First-principles data

| Compound | Space group | Functional | Result |
|---|---|---|---|
| PdHfO4 | P2/m | DFT-r2SCAN | density ρ 8.38 g/cm^3; decomposition energy ΔE_d (compound minus competing phases) 37 meV per atom; cohesive energy per atom 5.73 eV per atom |
| RaFe2O3(OH)2·9H2O | P-1 | r2SCAN+U+rVV10 | formation energy from the elements -1.3 eV per atom |